Computed values

formula	system	functional	remark	C_Q(⁶⁷Zn) [MHz]
amorphous Ga-Zn-O with Ga:Zn = 1:5	Zn atom (bonded to 4 O; 3.49 Å from the defect) at interstitial H (charge -1; as H on metal; nearest metals Zn at 1.6 Å, Zn at 1.8 Å, Zn at 3.1 Å, Zn at 3.2 Å and Ga at 3.3 Å)	HSE06 on r²SCAN geometries	such values missed their lab check; a learned potential made the glass; usually not the lowest form at this charge	-19.8
amorphous Ga-Zn-O with Ga:Zn = 1:2	Zn atom (bonded to 4 O; 3.84 Å from the defect) at an O vacancy holding one H (charge -1; as H on metal; the missing O was bonded to 1 Ga and 2 Zn; nearest metals Zn at 1.3 Å, Zn at 2.0 Å, Ga at 2.7 Å, Ga at 3.2 Å and Ga at 3.4 Å)	LAK on r²SCAN geometries	such values missed their lab check; a learned potential made the glass; metals trap two of the electrons, and in HSE06 such forms are almost never as stable as charge +1	27.2
amorphous 2:1:3 indium-gallium-zinc oxide	Zn atom (bonded to 5 O; to 4 O without the defect; 3.76 Å from the defect) at an O vacancy (charge +2; the missing O was bonded to 2 In and 2 Zn; nearest metals Zn at 1.8 Å, In at 2.6 Å, Zn at 2.6 Å, In at 2.7 Å and In at 3.4 Å)	HSE06 on r²SCAN geometries	such values missed their lab check; a learned potential made the glass; includes a lasting rearrangement of the glass	-13.6
amorphous In-Zn-O with In:Zn = 1:5	Zn atom (bonded to 4 O; 3.61 Å from the defect) at an O vacancy holding one H (charge +1; as H on metal; the missing O was bonded to 1 In and 3 Zn; nearest metals Zn at 2.0 Å, Zn at 2.2 Å, In at 2.6 Å, Zn at 2.7 Å and Zn at 3.2 Å)	HSE06 on r²SCAN geometries	such values missed their lab check; a learned potential made the glass	-12.8
amorphous In-Zn oxide (In:Zn = 1:2)	Zn atom (bonded to 4 O; 3.43 Å from the defect) at an O vacancy holding one H (charge -1; as H on metal; the missing O was bonded to 3 In and 1 Zn; nearest metals In at 2.2 Å, In at 2.2 Å, Zn at 2.3 Å, In at 2.3 Å and In at 3.1 Å)	LAK on r²SCAN geometries	such values missed their lab check; a learned potential made the glass; it may ionize in a larger cell; metals trap two of the electrons, and in HSE06 such forms are almost never as stable as charge +1	-26.3
amorphous Ga-Zn oxide (Ga:Zn = 1:1)	Zn atom (bonded to 5 O; 2.71 Å from the defect) at interstitial H (charge -1; as H on metal; nearest metals Ga at 1.6 Å, Ga at 2.5 Å, Zn at 2.7 Å, Ga at 2.8 Å and Zn at 3.0 Å)	HSE06 on r²SCAN geometries	such values missed their lab check; a learned potential made the glass; usually not the lowest form at this charge; includes a lasting rearrangement of the glass	25.8